First-principles data

HSE06 on r²SCAN geometries gives an O atom (bonded to 2 In and 1 Ga; 3.50 Å from the defect) at an O vacancy holding one H (charge +1; as H on metal; the missing O was bonded to 2 In and 1 Ga; nearest metals Ga at 1.9 Å, In at 2.4 Å, In at 2.9 Å, Zn at 3.3 Å and Zn at 4.0 Å) in low-density a-InGaZnO4 (ρ = 4.75 g/cm³) (remark: such values missed their lab check; a learned potential made the glass) a quadrupole coupling C_Q of ¹⁷O of 5.31 MHz.
r²SCAN gives an O atom (bonded to 3 In and 1 Ga at 1.89 to 2.46 Å) in amorphous In-Ga-Zn oxide (In:Ga:Zn = 2:2:1) (defect-free, quenched sample 4) (remark: such values missed their lab check; a learned potential made the glass) a quadrupole coupling C_Q of ¹⁷O of 3.20 MHz and a field-gradient asymmetry η of 0.51.